{"formula": "CoRu3Ag6Cu6", "sg": "Pm", "xc": "HSE12", "near-Fermi-level density of states (DOS, window half-width ≈ 0.4 eV) [states/eV per atom]": 0.305, "spin polarisation in the vicinity of the Fermi level [%]": -20.89, "maximum site-projected spin moment [μ_B]": 2.470}